Computed values

At the r2SCAN meta-GGA level, the (11-20) surface of K7LiPb8O12 (R3) shows a γ_surf of 0.44 J m⁻².